First-principles data

Cs$_{2}$MnF$_{4}$ (cesium tetrafluoromanganate(II)) (I4/mmm)
functional: r2SCAN+rVV10
energy of formation: -3.0 eV per atom

Cs$_{2}$TeF$_{6}$ (Fm$\bar{3}$m)
functional: DFT-PBE
energy of formation: -2.5 eV per atom

ThHf2O6 (P42/mnm)
functional: DFT-PBE
density: 8.85 g/cm³
energy above competing phases: 113 meV/atom
cohesive energy: 7.70 eV/atom

LiReO$_{4}$ (lithium perrhenate) (Cm)
functional: DFT-PBE
density: 2.57 g/cm³
energy above competing phases: 21 meV/atom
cohesive energy: 5.57 eV/atom
experiment: LiReO4 (P-1): density 4.81 g/cm³

NbOCl2 (C2/m)
functional: DFT-HSE06
computed band gap: 1.6 eV

KMnCl3 (Pm-3m)
functional: r2SCAN+rVV10
density: 2.72 g/cm³
energy above competing phases: 18 meV/atom
cohesive energy: 3.61 eV/atom
experiment: KMnCl3 (tetragonal perovskite): density 2.67 g/cm³ (flotation in toluene)

Na$_{7}$O$_{2}$Cl$_{3}$ (I4/mmm)
functional: DFT-r2SCAN
net moment: 0.0 μB per atom

Mg$_{3}$H(BH$_{4}$)$_{5}$ (Cc)
functional: DFT-r2SCAN
electronic permittivity by r2SCAN: 2.37

Cs$_{2}$NaOsO$_{6}$ (Fmm2)
functional: DFT-r2SCAN
density: 5.62 g/cm³
energy above competing phases: 58 meV/atom
cohesive energy: 4.17 eV/atom

Ca$_{4}$Mn (P$\bar{3}$m1)
functional: DFT-r2SCAN
largest atomic moment: 4.32 μB
magnetisation: 0.00 T
size of the spin polarisation at Fermi level: 0.0 %
lead of parallel spins over the best other order: -52.6 meV per magnetic atom

Na$_{3}$Bi$_{3}$O$_{8}$ (C2/m)
functional: DFT-r2SCAN
computed band gap: 1.3 eV

Ba$_{2}$Eu$_{2}$P$_{2}$O (I4/mmm)
functional: r2SCAN+rVV10
density: 5.79 g/cm³
energy above competing phases: -50 meV/atom
cohesive energy: 4.62 eV/atom
states at Fermi level: 0.19 per eV per atom

NbReO4Cl4 (Cm)
functional: DFT-r2SCAN
net moment: 0.0 μB per atom

MgSnO$_{2}$(OH)$_{2}$ (P2$_{1}$/c)
functional: r2SCAN+rVV10
density: 4.94 g/cm³
cohesive energy: 4.61 eV/atom

KGaTe$_{2}$ (I$\bar{4}$2d)
functional: DFT-r2SCAN
net moment: 0.0 μB per atom

KIn$_{4}$Cl$_{5}$ (P$\bar{1}$)
functional: r2SCAN+rVV10
net moment: 0.0 μB per atom